DFT results

When the (10-10) surface of GaAl5N6 (P31m) (14.1 Å film) is calculated with LDA, the valence band maximum below the vacuum level is 6.15 eV.